DFT results

harmonic transition-state theory on r2SCAN+rVV10//rev-vdW-DF2 gives CHCHO(ads) → HCO(ads) + CH(ads) on Ru(10-11) (remark: the same calculation in rev-vdW-DF2 missed its lab check on barriers) a log10 of the forward rate constant in s⁻¹ (200 °C) of 6.6, a log10 of the forward rate constant in s⁻¹ (300 °C) of 7.8, a log10 of the forward rate constant in s⁻¹ (400 °C) of 8.7 and a log10 of the backward rate constant in s⁻¹ (300 °C, per site at unit coverages) of -1.6. harmonic transition-state theory on rev-vdW-DF2 predicts that the dissociation of adsorbed SiF3 into adsorbed SiF2 and F on Mo(111) (remark: this method missed its lab check on barriers) has a log10 of the forward rate constant in s⁻¹ (200 °C) of 8.1, a log10 of the forward rate constant in s⁻¹ (300 °C) of 9.1, a log10 of the forward rate constant in s⁻¹ (400 °C) of 9.7 and a log10 of the backward rate constant in s⁻¹ (300 °C, per site at unit coverages) of 8.1. harmonic transition-state theory on optB88-vdW//rev-vdW-DF2 gives the reaction Ir(EtCp)(cod)* → Ir(cyclo[C(CHCH3)CHCHCHCH])(cod)* + H* on Ir(111) precovered with 1.2 (EtCp) per nm² (1.61 nm² cell, cod: 1,5-cyclooctadiene) (remark: the same calculation in rev-vdW-DF2 missed its lab check on clean surfaces' barriers; the barrier may be too high, as the path starts above the reactants' lowest state; may be too fast, as any rise to the separated fragments isn't counted) a log10 of the forward rate constant in s⁻¹ (200 °C) of 1.7, a log10 of the forward rate constant in s⁻¹ (300 °C) of 3.5 and a log10 of the forward rate constant in s⁻¹ (400 °C) of 4.8. harmonic transition-state theory on r2SCAN+rVV10//rev-vdW-DF2 predicts that the reaction Zn(C2H5)* + RhCl(CO)2* → Zn(C2H5)Cl* + Rh(CO)2* on Rh(111) (remark: the same calculation in rev-vdW-DF2 missed its lab check on barriers; no saddle was found on the path; the slab's lower magnetic state isn't used; a reactant or product has no intact minimum) has a log10 of the forward rate constant in s⁻¹ (200 °C, per site at unit coverages) of 11.7, a log10 of the forward rate constant in s⁻¹ (300 °C, per site at unit coverages) of 12.0 and a log10 of the forward rate constant in s⁻¹ (400 °C, per site at unit coverages) of 12.2. harmonic transition-state theory on optB88-vdW//rev-vdW-DF2 gives the reaction CH3N* → CH3* + N* on N-terminated ε-TaN(10-11) (remark: the same calculation in rev-vdW-DF2 missed its lab check on barriers) a log10 of the forward rate constant in s⁻¹ (200 °C) of -2.1, a log10 of the forward rate constant in s⁻¹ (300 °C) of 0.6, a log10 of the forward rate constant in s⁻¹ (400 °C) of 2.5 and a log10 of the backward rate constant in s⁻¹ (300 °C, per site at unit coverages) of -3.6. harmonic transition-state theory on RPBE//rev-vdW-DF2 predicts that CH3CCH* → CH2CCH* + H* on the Si-terminated (10-11) surface of hexagonal MoSi2 has a log10 of the forward rate constant in s⁻¹ (200 °C) of 5.0, a log10 of the forward rate constant in s⁻¹ (300 °C) of 6.3, a log10 of the forward rate constant in s⁻¹ (400 °C) of 7.3, a log10 of the backward rate constant in s⁻¹ (300 °C, per site at unit coverages) of 7.4 and a log10 of the reaction probability per collision from the gas (300 °C) of 0.0.